Simulation summary

Calculations on a Ga atom (bonded to 4 O; 3.32 Å from the defect) at an O vacancy (charge +2; the missing O was bonded to 3 In; nearest metals In at 2.2 Å, In at 2.3 Å, In at 2.6 Å, Ga at 3.3 Å and Zn at 3.7 Å) in amorphous InGaZnO4 of low density (4.75 g/cm³) with r2SCAN (remark: not checked against measurements; a learned potential made the glass; includes a lasting rearrangement of the glass; without the cell's charged background, about 0.2 eV higher per unit of positive charge; with the core hole its sign may differ) yield a Ga 1s binding energy shift without final-state effects, relative to the Ga average in the defect-free film of -0.35 eV and a Ga 1s binding energy shift in the initial-state approximation, relative to the same atom without the defect of -0.22 eV.